DFT results

the halfway point of the 1/2[1-11](110) slip path in a random bcc Mo0.917Ti0.083 alloy (no segregation) was studied in PBEsol on r2SCAN geometries (remark: not checked against measurements), where its γ_GSF equals 1571 mJ/m².
Within detailed balance with unit sticking on optB88-vdW//rev-vdW-DF2, H2_ads on ruthenium (0001) (remark: the same calculation in rev-vdW-DF2 missed its lab check on binding energies) is found to have a log10 k_des (s⁻¹) at 200 °C of 9.9, a log10 k_des (s⁻¹) at 300 °C of 10.6 and a log10 k_des (s⁻¹) at 400 °C of 11.1.
The reaction Ge2H6 → GeH2(GeH3)* + H* on pristine Si0.5Ge0.5(100) with tilted dimers in a p(2×2) arrangement (surface cell area 1.22 nm², p = 10 Pa) was studied in transition-state theory on optB88-vdW//r2SCAN+rVV10 (remark: r2SCAN+rVV10 missed its lab check on sticking probabilities; a lower path may exist; one random arrangement of the alloy; the product can fall back, so it assumes a further step that takes 1 s), where its log₁₀ of the net reaction rate per surface site (s⁻¹) at 150 °C, side reactions ignored equals 4.0, its log₁₀ of the net reaction rate per surface site (s⁻¹) at 250 °C, side reactions ignored equals 3.3, its log₁₀ of the net reaction rate per surface site (s⁻¹) at 350 °C, side reactions ignored equals 2.0 and its log₁₀ of the net reaction rate per surface site (s⁻¹) at 450 °C, side reactions ignored equals 0.1.
An O atom (bonded to 3 In and 1 Zn; 3.21 Å from the defect) at interstitial H (charge -1; as a hydroxyl; nearest metals Ga at 2.4 Å, Zn at 2.5 Å, Zn at 2.6 Å, In at 2.7 Å and In at 2.8 Å) in a-InGaZnO4 model prepared by cooling at 3 K/ps was studied in LAK on r2SCAN geometries (remark: such values missed their lab check; a learned potential made the glass; metals trap two of the electrons, and in HSE06 such forms are almost never as stable as charge +1; includes a lasting rearrangement of the glass), where its C_Q(¹⁷O) equals 1.58 MHz.
single W atom on free-standing graphene with a six-atom vacancy (one ring removed) whose 6 edge atoms are each terminated by one H was studied in RPBE on r2SCAN+rVV10 geometries (remark: the same calculation in r2SCAN+rVV10 missed its lab check), where its penetration transition-state energy vs. free atom equals -0.15 eV and its transition-state energy for passing through the sheet, relative to an adatom on the pristine sheet equals -0.09 eV.
Within r2SCAN, aluminum on the hafnium site (AlHf) in Al3Hf (space group I4/mmm) (tetragonal D0_22-ordered, space group I4/mmm (No. 139)) is found to have a ΔV_rel, 108-site supercell of -2.4 Å^3 and a Q_Bader(Al), antisite of 0.13 e.
A Ga atom (bonded to 3 N at 1.87 to 1.88 Å; 2.4 Å from the defect's centre; 5.7 Å into the GaN from the interface at the Ga face (0001) of GaN) (the higher in binding energy of 2 such) at an N vacancy (charge +3; 5.9 Å into the GaN from the interface at the N face (000-1) of GaN) in a stack of SiO2 on polar-face GaN was studied in HSE06 (remark: one small model of the interface), where its ground-state Ga partial charge from intrinsic atomic orbitals equals 0.89 e.
Within transition-state theory on ωB97M-V//r2SCAN+rVV10, the reaction Ru(tmm)(CO)3 → Ru(tmm)(CO)2* + CO (Ru(tmm)(CO)3 = tricarbonyl(trimethylenemethane)ruthenium) at a full inhibitor layer of HCOOH (bound by HCOOH + NH2* → CHO2* + NH3; 4.3 per nm²), less one molecule per cell, on amorphous Si3N4 film surface with NH2 and NH site densities of 4.3 and 4.3 nm⁻², respectively (surface cell area 1.16 nm², p = 10 Pa) (remark: not checked against measurements; an unconfirmed saddle; its edge-sharing tetrahedra may be unusually reactive; one patch of a glass that a learned potential made; the separated products may be too high; the slab has a lower form; with estimated vibrations) is found to have a log₁₀ of the net reaction rate per surface site (s⁻¹) at 150 °C, side reactions ignored of -11.4, a log₁₀ of the net reaction rate per surface site (s⁻¹) at 250 °C, side reactions ignored of -9.3 and a log₁₀ of the net reaction rate per surface site (s⁻¹) at 350 °C, side reactions ignored of -7.8.
Within r2SCAN-D4//PBE0-D3(BJ), the gas-phase reaction MoO2Cl2 → MoOCl2 + O (remark: not checked against measurements) is found to have a ΔHr(T = 298 K) of 624.8 kJ mol⁻¹.
the bond scission of adsorbed CCCCC that gives CCC* and C2* on the Si-terminated (10-12) surface of TaSi2 was studied in rev-vdW-DF2 (remark: the surface itself rearranges), where its stretched C–C distance of the dissociating bond in the transition state equals 1.89 Å, its TS imaginary mode frequency with a frozen slab (absolute value) equals 331 cm⁻¹, its Q_ads^TS (Bader, net) equals -4.48 e and its zero-point energy correction to the forward activation energy equals -0.05 eV.
An arsenic–nitrogen defect pair (AsSi–NO) in α-quartz silica (charge state +1, total spin 1/2, approximate point group C1) was studied in PBEsol on HSE06 geometries, where its integrated spin density summed over all As sites equals 0.00 electrons, its integrated spin density summed over all N sites equals 0.78 electrons, its integrated spin density summed over all O sites equals 0.22 electrons and its integrated spin density summed over all Si sites equals 0.00 electrons.
The reaction [C4H9S]* + HfI4 → I* + [C4H9S]HfI3 at a full inhibitor layer of butanethiol (bound by BuSH + OH* → C4H9S* + H2O; 3.3 per nm²), less one molecule per cell, on OH-terminated amorphous HfO2 (6.7 OH nm⁻²) (surface cell area 1.19 nm², p = 10 Pa) was studied in transition-state theory on rev-vdW-DF2//r2SCAN+rVV10 (remark: not checked against measurements; from a constrained structure, not a true saddle; in the adsorbed product the ligand only bridges to the surface; one patch of a glass that a learned potential made; with estimated vibrations), where its log₁₀ of the net reaction rate per surface site (s⁻¹) at 150 °C, side reactions ignored equals 2.9, its log₁₀ of the net reaction rate per surface site (s⁻¹) at 250 °C, side reactions ignored equals 3.8 and its log₁₀ of the net reaction rate per surface site (s⁻¹) at 350 °C, side reactions ignored equals 3.8.